Computed values

With HSE06-D3//r2SCAN+rVV10, we obtain for PCl$_3$ on mono-H-terminated Si(100)-(2×1), both dimer atoms carrying one H each (coverage 0.85 per nm², intact) (remark: not checked against measurements; at best metastable, as a reacted form is lower in r2SCAN+rVV10) an E$_{ads}$ (negative for stable adsorption) of -0.47 eV.
Calculations on H$_2$S adsorbed on amorphous SiO$_2$ functionalized with Si-CH$_3$ groups at 4.1 per nm² (coverage 0.69 per nm², intact) with rev-vdW-DF2//r2SCAN+rVV10 (remark: not checked against measurements; one small patch, and a learned potential made the glass) yield an E$_{ads}$ (negative for stable adsorption) of -0.37 eV.